First-principles data

r²SCAN+rVV10 predicts that antipolar orthorhombic ZrO$_2$ (space group Pbca) in which yttrium substitutes for 3.12% of the cations and fluorine for 1.56% of the anions (no applied stress, one SQS realization with cell contents Zr$_{31}$YO$_{63}$F) has an effective coordination number of fluorine of 3.0 and an average bond distance of F to its bonded neighbors of 2.226 Å.

r²SCAN+rVV10 predicts that the tetragonal (P42/nmc) phase of HfO$_2$ with cation-site Y on 6.25% of cation sites and anion-site F on 3.12% of anion sites (no applied stress, one SQS realization with cell contents Hf$_{30}$Y$_2$O$_{62}$F$_2$) (remark: the tetragonal cell is distorted, and is tetragonal only on average) has an effective coordination number of fluorine of 2.5 and an average bond distance of F to its bonded neighbors of 2.178 Å.

r²SCAN+rVV10 gives polar orthorhombic ZrO$_2$ (space group Pca2_1) with 6.25% of the cations replaced by Ga and 3.12% of the anions replaced by F (no applied stress, one SQS realization with cell contents Zr$_{30}$Ga$_2$O$_{62}$F$_2$) an effective coordination number of fluorine of 2.7 and an average bond distance of F to its bonded neighbors of 2.182 Å.

r²SCAN+rVV10 predicts that antipolar orthorhombic ZrO$_2$ (space group Pbca) in which yttrium substitutes for 6.25% of the cations and fluorine for 3.12% of the anions (no applied stress, one SQS realization with cell contents Zr$_{30}$Y$_2$O$_{62}$F$_2$) has an effective coordination number of fluorine of 3.0 and an average bond distance of F to its bonded neighbors of 2.225 Å.